Simulation summary

At the HSE06 hybrid DFT level, cubic Y6In2CO in Fm-3m, No. 225 shows a density of states within about 0.4 eV of the Fermi level of 0.363 states/eV per atom.
At the rev-vdW-DF2 level, the (0001) surface of Rh in R-3m (4.4 Å film) shows a density of states within about 0.2 eV of the Fermi level of 1.792 states/eV per atom.
At the DFT (PBEsol) level, MoNi3 in P63/mmc shows a lowest optical phonon at the zone centre (negative if imaginary) of 130.3 cm⁻¹.
At the r2SCAN meta-GGA level, an orthorhombic MnGaB(110) slab in Cmmm, No. 65 (5.5 Å thick film) (remark: doubtful: the cells may be in different spin or electronic states, so their differences needn't come from the stated change) shows a surface energy of 1.67 J/m2.
At the HSE06 hybrid DFT level, a cubic CaMgYZn(110) slab in F-43m, No. 216 (10.4 Å thick film) (remark: doubtful: it includes the strain energy of another functional's geometry) shows a surface energy of 0.83 J/m2.
According to r2SCAN meta-GGA, a neutral Cs-site vacancy in cubic Cs2KIrH6 in Fm-3m, No. 225 (40-atom host supercell) has a net spin moment of the cell of 0.999 μB and a largest spin moment on one atom of 0.248 μB.
At the AM05 level, a monoclinic Pt2AgB(100) slab in P2_1/m, No. 11 (11.2 Å thick film) shows a computed band gap of 0.00 eV.
According to r2SCAN meta-GGA, a (100) slab of LaAuGaAl2 (~9 Å thick ({100} of the parent tetragonal lattice), outermost Al replaced by Zn) has a work function of 3.90 eV.
According to r2SCAN meta-GGA, a (11-20) film of HfZrBiSb (about 10 Å thick, with Sn for the outermost Bi) has a density of states within about 0.2 eV of the Fermi level of 0.615 states/eV per atom.
At the vdW-DF3-opt2 level, monoclinic K3Sb2 in C2/c, No. 15 (remark: doubtful: it includes the strain energy of another functional's geometry) shows a formation energy of -0.45 eV/atom.
At the DFT-LDA level, monoclinic NaMg2AlSeS3 in Cm, No. 8 shows a volume of 22.6 Å³/atom.
At the HSE06 hybrid DFT level, BaEr2NiO5 in Immm shows a magnetic moment of 0.89 μB/atom.